Computed values

orthorhombic CaFe$_3$O$_5$ (calcium iron oxide) (Cmcm, #63) by r2SCAN+U -> rms displacement at 298 K (Ca, a) 0.063 Å, rms displacement at 298 K (Ca, b) 0.079 Å, rms displacement at 298 K (Ca, c) 0.091 Å, rms displacement at 298 K (Fe, a) 0.070 Å, rms displacement at 298 K (Fe, b) 0.071 Å, rms displacement at 298 K (Fe, c) 0.068 Å
AgHg3SbO6 (R-3c) by r²SCAN -> rms displacement at 298 K (Ag, c) 0.088 Å, rms displacement at 298 K (Ag, perpendicular to c) 0.322 Å, rms displacement at 298 K (Hg, c) 0.129 Å, rms displacement at 298 K (Hg, perpendicular to c) 0.106 Å, rms displacement at 298 K (Sb, c) 0.078 Å, rms displacement at 298 K (Sb, perpendicular to c) 0.084 Å
Sn2OF5 (C2/m) by r²SCAN -> rms displacement at 298 K (Sn, a) 0.090 Å, rms displacement at 298 K (Sn, b) 0.084 Å, rms displacement at 298 K (Sn, c) 0.095 Å, rms displacement at 298 K (O, a) 0.104 Å, rms displacement at 298 K (O, b) 0.069 Å, rms displacement at 298 K (O, c) 0.096 Å
rhombohedral TlSc$_3$(BO$_3$)$_4$ (R32, #155) by r²SCAN -> rms displacement at 298 K (O, c) 0.101 Å, rms displacement at 298 K (O, perpendicular to c) 0.084 Å
tetragonal Cu$_2$InGaSe$_4$ (copper indium gallium selenide) (I-42m, #121) by r²SCAN -> rms displacement at 298 K (Se, c) 0.098 Å, rms displacement at 298 K (Se, perpendicular to c) 0.100 Å
rhombohedral MgHfN$_2$ (magnesium hafnium nitride) (R-3m, #166) by r²SCAN -> rms displacement at 298 K (Mg, c) 0.066 Å, rms displacement at 298 K (Mg, perpendicular to c) 0.075 Å, rms displacement at 298 K (Hf, c) 0.060 Å, rms displacement at 298 K (Hf, perpendicular to c) 0.050 Å, rms displacement at 298 K (N, c) 0.061 Å, rms displacement at 298 K (N, perpendicular to c) 0.060 Å
Na2Ho2B2TeO10 (P21/c) by r²SCAN -> rms displacement at 298 K (Na, a) 0.122 Å, rms displacement at 298 K (Na, b) 0.119 Å, rms displacement at 298 K (Na, c) 0.144 Å, rms displacement at 298 K (Ho, a) 0.067 Å, rms displacement at 298 K (Ho, b) 0.063 Å, rms displacement at 298 K (Ho, c) 0.062 Å
monoclinic LiSrCoF$_6$ (lithium strontium cobalt fluoride) (P2$_1$/c, #14) by r2SCAN+U -> rms displacement at 298 K (Li, a) 0.123 Å, rms displacement at 298 K (Li, b) 0.129 Å, rms displacement at 298 K (Li, c) 0.151 Å, rms displacement at 298 K (Sr, a) 0.095 Å, rms displacement at 298 K (Sr, b) 0.099 Å, rms displacement at 298 K (Sr, c) 0.091 Å